DFT results

compound  case  theory  remark  result
α-cristobalite SiO2(101) surface with 4.9 single silanols/nm²  etch step (*O)3Hf(OH) + HF(g) → (*O)3HfF + H2O(g) (HF replacing OH; Hf in place of the reacting Si atom), computational cell spanning 1.63 nm² in the surface plane  HSE06-D3(BJ)//r²SCAN+rVV10  r2SCAN+rVV10 missed its lab check on barriers; a barrierless path may exist; a higher saddle may lie on the way; the saddle covers only a later part of the step  E_act (measured from the beginning of the reaction pathway) 0.38 eV; transition-state energy relative to the separated reactants -1.11 eV; largest forward energy span between any two states of the reaction profile, including desorption 1.01 eV
clean tungsten (110) surface  reaction Hf(NMe2)4 → Hf(NMe2)3* + NMe2* (Hf(NMe2)4 = tetrakis(dimethylamido)hafnium) at a full inhibitor layer of ethanol (bound by EtOH → C2H5O* + ½ H2; 6.7 per nm²), less one molecule per cell,, cell footprint 1.48 nm²  optB88-vdW//r²SCAN+rVV10  not checked against measurements; from a constrained structure, not a true saddle; its electronic state is in doubt; the reference layer relaxed to a lower form  activation energy from the adsorbed state 3.10 eV
otherwise H-saturated Ge(110)  reaction SiH3Cl(g) → SiH3* + Cl* (dissociative adsorption) at two bonded surface atoms (bare Ge and bare Ge), cell cross-section 1.36 nm² parallel to the surface  RPBE//r²SCAN+rVV10  r2SCAN+rVV10 missed its lab check on barriers  activation barrier relative to the adsorbed state 0.61 eV; transition-state energy relative to the separated reactants 0.82 eV; Ea,rev 1.43 eV; overall activation energy, largest rise from any state to a later one 0.82 eV
Si(100)-(2×1), with one H on each dimer atom  reaction Si-H* + Si(OEt)4 → Si-Si(OEt)3* + EtOH (ligand exchange on a hydrogen-ended surface), 1.18 nm² cell  r²SCAN+rVV10  not checked against measurements; crowded by its periodic images; the saddle covers only part of the step  activation barrier relative to the adsorbed state 2.03 eV; transition-state energy relative to the separated reactants 1.48 eV; activation energy of the reverse reaction starting from the adsorbed products 1.09 eV; maximum uphill energy along the full pathway through desorption, from any state to any later one 2.03 eV
hydrogen-covered silicon (001) 2×1 surface  reaction Si2H6(g) + H* → SiH3* + SiH4(g) (exchange with a surface group; the two bonds swap partners) at a surface Ge atom next to Ge, cell cross-section 2.36 nm² parallel to the surface  RPBE//r²SCAN+rVV10  not checked against measurements  activation barrier relative to the adsorbed state 2.11 eV; transition-state energy relative to the separated reactants 2.50 eV; activation energy of the reverse reaction starting from the adsorbed products 2.55 eV; maximum uphill energy along the full pathway through desorption, from any state to any later one 2.50 eV
H-covered 4H-SiC(0001) with bilayer steps, apart from the reacting sites  reaction CH3* → CH2* + H* (decomposition of an adsorbed fragment; the group's H moves to a surface C atom that is two bonds from its site) at two neighbouring atoms of a step's edge (C-CH3 and bare C), cell cross-section 2.62 nm² parallel to the surface  ωB97M-V//r²SCAN+rVV10  r2SCAN+rVV10 missed its lab check on barriers  activation energy barrier (Ea) 1.47 eV; Ea,rev 1.78 eV
a-Si3N4 surface bearing 4.3 NH2 groups and 4.3 NH groups per nm²  reaction C3H7Cl2Si* + H* → C3H8 + Cl2Si* at a full inhibitor layer of trichloro(propyl)silane (bound by Si(nPr)Cl3 + H* → SiC3H7Cl2* + HCl; 2.6 per nm²), cell footprint 1.16 nm²  optB88-vdW//r²SCAN+rVV10  r2SCAN+rVV10 missed its lab check on layers' densities and losses; its edge-sharing tetrahedra may be unusually reactive; one patch of a glass that a learned potential made; the slab has a lower form  kinetic barrier 3.29 eV; energy change of reaction, with the products still adsorbed 0.58 eV; reaction energy to the separated products 0.72 eV; product desorption energy 0.15 eV
β-Ga2O3(010) slab with a fluorinated surface holding 11.6 F per nm²  ligand transfer F* + TiCl4 → Cl* + TiFCl3, which hands Cl to a top Ga atom (originally bonded to 3 F and 2 O), simulation cell with a 1.37 nm² cross-section parallel to the surface  rev-vdW-DF2//r²SCAN+rVV10  r2SCAN+rVV10 missed its lab check on barriers; a higher saddle may lie on the way; a lower path may exist; the saddle may be that of another motion; the surface is metastable, as it has a lower form  activation barrier relative to the adsorbed state 0.49 eV; transition-state energy relative to the separated reactants -0.65 eV; Ea,rev (from the adsorbed products) 0.82 eV; effective activation energy Ea,eff (largest uphill climb from any state to a later one, desorption included) 0.88 eV
clean copper (111) surface  reaction C2H3O2* + H2O → AcOH + OH* at a full inhibitor layer of acetic acid (bound by AcOH → C2H3O2* + ½ H2; 6.7 per nm²), cell footprint 1.48 nm²  rev-vdW-DF2//r²SCAN+rVV10  r2SCAN+rVV10 missed its lab check on layers' densities and losses; includes a rearrangement of the surface; other bonds change too  activation energy from the adsorbed state 0.42 eV
TiN(111) with a full monolayer of O at the next-layer N lattice sites and 1/3 ML H bonded to O  reaction Ru(chd)(CO)3 → Ru(chd)(CO)2* + CO (Ru(chd)(CO)3 = tricarbonyl(1,3-cyclohexadiene)ruthenium), cell footprint 0.93 nm²  RPBE//r²SCAN+rVV10  r2SCAN+rVV10 missed its lab check on barriers  activation energy from the adsorbed state 1.59 eV; transition-state energy relative to the separated reactants 1.85 eV
hydroxylated anatase TiO2(001) (4.7 terminal OH nm⁻²)  reaction O-TiCl3* + H2O → O-TiCl2(OH)* + HCl (co-reactant's ligand exchange; following O-H* + TiCl4 → O-TiCl3* + HCl; the grafted Ti is bonded to one O and one OH of the surface), cell cross-section 1.28 nm² parallel to the surface  HSE06-D3(BJ)//r²SCAN+rVV10  r2SCAN+rVV10 missed its lab check on barriers; a higher saddle may lie on the way; the barrier may be largely the molecule's release from another site  activation barrier relative to the adsorbed state 0.91 eV; transition-state energy relative to the separated reactants -0.02 eV
otherwise H-passivated Ge(001)-2×1 surface  reaction BH3(g) → BH2* + H* (dissociative adsorption; BH2 goes to the Sn atom and H to the Ge atom) at the two atoms of one dimer (bare Ge and bare Sn), cell cross-section 2.56 nm² parallel to the surface  rev-vdW-DF2//r²SCAN+rVV10  r2SCAN+rVV10 missed its lab check on barriers  activation barrier relative to the adsorbed state 0.30 eV; transition-state energy relative to the separated reactants -0.76 eV; Ea,rev 0.36 eV
amorphous HfO2 with 6.7 OH per nm²  reaction O-H* + PH3 → O-PH2* + H2, 1.19 nm² cell  rev-vdW-DF2//r²SCAN+rVV10  r2SCAN+rVV10 missed its lab check on barriers; a lower path may exist; one patch of a glass that a learned potential made  activation energy from the adsorbed state 2.38 eV; transition-state energy relative to the separated reactants 1.88 eV
bare Al(111)  reaction SiMe3* → SiMe2* + Me* (further dissociation; following SiMe3(NMe2) → SiMe3* + NMe2*; the grafted Si is bonded to one Al of the surface), 1.10 nm² cell  rev-vdW-DF2//r²SCAN+rVV10  not checked against measurements  ΔE‡ (from the start of the path) 1.16 eV; Ea,rev 1.01 eV
clean Si0.75Ge0.25(001)-(2×1) surface  reaction SiH3CH3(g) → SiH2CH3* + H* (dissociative adsorption) at the two atoms of one dimer (bare Si and bare Si), cell cross-section 2.41 nm² parallel to the surface  r²SCAN+rVV10  this method missed its lab check on barriers; one random arrangement of the alloy  activation barrier relative to the adsorbed state 0.42 eV; transition-state energy relative to the separated reactants -0.28 eV; Ea,rev 2.02 eV; overall activation energy, largest rise from any state to a later one 0.42 eV
Cu2O(100) with 5.6 bridging OH per nm² (a model of copper's native oxide)  reaction O-H* + HfCp(NMe2)3 → O-Hf(C5H5)(NMe2)2* + HNMe2 (HfCp(NMe2)3 = (cyclopentadienyl)tris(dimethylamido)hafnium), 1.43 nm² cell  r²SCAN+rVV10  this method missed its lab check on barriers  activation energy from the adsorbed state 0.18 eV; transition-state energy relative to the separated reactants -1.06 eV